First-principles data

DFT-HSE06 predicts that Cl on C's site next to Mg on Si's site in 4H-SiC in P63mc (4H polytype, charge 0, spin 1/2, on the hexagonal site of C and the quasi-cubic site of Si, about C1 symmetry, nucleus: C with 4 Si at 1.83 to 1.90 Å, 1.83 Å from the atom with the most spin, the lower in isotropic coupling's size of 2 such) has a ¹³C Fermi contact term a of 24.6 MHz, an axial component b of the carbon-13 hyperfine tensor (A∥ = a + 2b) of 2.18 MHz, a Voronoi spin population of the atom of 0.029 electrons, a PAW-sphere s spin population of the atom of 0.003 electrons and a p contribution to the site's PAW-sphere spin magnetisation of 0.006 electrons.